formula	case	method	remark	shortest bond length Al-Ru [Å]	longest bond length Al-Ru [Å]	bond length Al-Al [Å]	bond length Al-O (to the adsorbate) [Å]
clean RuAl(110) surface	surface Al atom (bonded to 6 Ru and Al, and to O of the adsorbate; 0.1 Å above the adsorbate-free surface's top heavy atom; one of 2 alike) beside reacted O2 (split into 2 × O (on Al and Ru)), θ = 1.00 nm⁻²	r2SCAN+rVV10	other products may be lower	2.56	2.70	2.86	1.81